Computed values

Within ωB97X-D3(BJ), the gas-phase ligand exchange Pt(acac)2 + Al(CH3)2Cl → Pt(acac)Cl + Al(acac)(CH3)2 (acac: acetylacetonate) is found to have a r_Pt–Cl (new bond in product 1) of 2.22 Å, a first-product Mayer bond order for the newly created Pt–Cl bond of 0.96, a net atomic charge of Pt in the first product by Hirshfeld partitioning of 0.23 e, a d(Al–O) of the new bond in the second product of 1.85 Å, a MBO of the newly formed Al–O bond in product 2 of 1.34 and a Hirshfeld charge of the aluminum atom in the second product of 0.50 e.
Within ωB97X-D3(BJ), the protolysis reaction PtCl2(CO)2(g) + (CH3)2NNH2(g) → Pt(CH3N(CH3)NH)Cl(CO)2(g) + HCl(g) is found to have a reacting Pt-Cl bond length in reactant 1 of 2.28 Å, a MBO(Pt–Cl) for the reacting bond in the first reactant of 0.81, a Hirshfeld charge q_Pt in reactant 1 of 0.33 e, a length of the reacting H–N bond in the second reactant of 1.01 Å and a Mayer bond order of the reacting H-N bond in the second reactant of 0.99.